Computed values

According to DFT-LDA, a W-on-Al substitution in D0c Pt₃Al (on 1 of 8 sublattice sites) has a density of states within about 0.4 eV of the Fermi level of 0.486 states/eV per atom.
At the GGA-PBEsol level, Tl₂ZnSiTe₄ (space group I4̄2m) shows an elastic constant C33 of 66.75 GPa, an elastic constant C44 of 17.02 GPa, a Poisson's ratio (Hill average) of 0.276, a longitudinal speed of sound in a polycrystal of 2.601 km/s, a transverse speed of sound in a polycrystal of 1.448 km/s and an elastic Debye temperature of 156.0 K.
According to GGA-PBEsol, a (100)-oriented surface of SrPt₂CuGa (space group I4̄m2) (4.2 Å thick) has a calculated band gap of 0.00 eV.
According to r²SCAN, a Sb-on-Si substitution (site 4 of 7) in Si₇C₃ (space group Cm) (on 1 of 21 sublattice sites) has a density of states within about 0.4 eV of the Fermi level of 0.115 states/eV per atom.
At the GGA-PBEsol level, Sr4MgZnSb4 (space group Cm) shows a mean electron effective mass of 0.28 electron masses.
At the HSE level, Ba₂SbSnP (space group P2₁/m) shows a calculated band gap of 0.44 eV.
According to r²SCAN+rVV10, Ta4Ir5 (space group I4/mmm) has a density of states within about 0.4 eV of the Fermi level of 0.589 states/eV per atom.
At the DFT-LDA level, a (010)-oriented surface of Sc₅BiTe₄ (space group Immm) (5.8 Å thick) (remark: doubtful: it includes the strain energy of another functional's geometry) shows a surface energy of 0.50 J/m².
At the r²SCAN level, a P-on-C substitution (next to 3 Mo and 3 Nb) in Nb₂Mo₂AlC₃ (space group P6₃/mmc) (doped with 16.7% phosphorus) shows a density of states within about 0.4 eV of the Fermi level of 0.515 states/eV per atom.
At the AM05 level, Cd₂SnPbAs₂Sb₂ (space group C2) shows a density of states within about 0.4 eV of the Fermi level of 0.151 states/eV per atom and an energy of mixing from CdSnAsSb and CdPbAsSb in the I212121 structure of -0.171 meV/atom.
At the DFT-LDA level, a neutral Rb vacancy in RbFeSe2 (space group C2/c) (32-atom cell) shows a calculated widest gap near the Fermi level of 0.331 eV and a calculated gap between filled and empty levels of 0.000 eV.
At the HSE level, a (001)-oriented surface of BaWN₃ (space group C2/m) (12.4 Å thick) shows an ionization potential of 3.84 eV.
According to r²SCAN+D3(BJ), Au substituting for Bi (3-fold site) in laitakarite (Bi4Se3) (space group R-3m) (1 in 16) has a lattice constant a of 4.205 Å, a lattice constant c of 42.10 Å, a mean distance from the doped site to its 3 nearest neighbours of 2.791 Å and a change in volume per atom of 0.325 %.
At the r²SCAN level, a (010)-oriented surface of Ga₃Al₂N₂Sb₃ (space group Cm) (5.7 Å thick) shows an ionization potential of 5.13 eV.
According to GGA-PBEsol, a (001)-oriented surface of YbAuIn₂ (space group Cmcm) (15.0 Å thick) has a surface energy of 1.07 J/m².
According to vdW-DF2, a Bi-on-Ag substitution in α′-Ag₃In (on 1 of 24 sublattice sites) (remark: doubtful) has a substitution energy of 0.45 eV.
According to HSE, a (110) slab of Ba₂CaTeO₆ (thickness ~12 Å, S replacing the outermost O atoms) has an ionization potential of 5.33 eV.
At the GGA-PBEsol level, a freestanding sheet of Ge₄SSe₃ shows an ionization potential of 4.38 eV.
According to DFT-LDA, ZrW2MoSe3S5 (space group Pm) (remark: doubtful: it includes the strain energy of another functional's geometry) has an energy of mixing from ZrW2MoS8 and ZrW2MoSe8 in the Pmm2 structure of 5.429 meV/atom.
At the SCAN+rVV10 level, Cs₂IrCl₄I₂ (space group I4/mmm) (remark: doubtful: it includes the strain energy of another functional's geometry) shows a formation energy of -1.35 eV per atom.
According to PET-OMAD-S (machine-learned potential), a Se-on-Te substitution in Au₃NbTe₄ (space group P4̄3m) (on 1 of 16 sublattice sites) has a substitution energy of -0.27 eV.
At the GGA-PBEsol level, a (101̄0)-oriented surface of Cd₃S₂Te (space group P6₃mc) (3.7 Å thick) shows an electron affinity of 3.74 eV.
According to vdW-DF3-opt2, a (112̄0)-oriented surface of Cd₅S₂Se₃ (space group R3m) (8.5 Å thick) has an ionization potential of 5.94 eV.
At the r²SCAN level, Ba substituting for Rb (site 2 of 2) in Rb2Po3 (space group Cc) (1 in 12) shows a substitution energy of -1.63 eV.